First-principles data

Task: estimate the LDA result for rock-salt AgCl (Fm-3m) (started as P21/m).
Answer: energy relative to the rock-salt phase 0.01 meV per atom

Q: What does r2SCAN+rVV10 give for GeTe (Ibam)?
A: The energy relative to the rock-salt phase is 129.0 meV per atom.

Q: What does LDA give for zinc-blende NbN (F-43m) (remark: doubtful: it includes the strain energy of another functional's geometry)?
A: The energy relative to the rock-salt phase is 336.1 meV per atom.

Task: estimate the GGA-PBEsol result for wurtzite MgO (P63mc).
Answer: energy relative to the rock-salt phase 118.5 meV per atom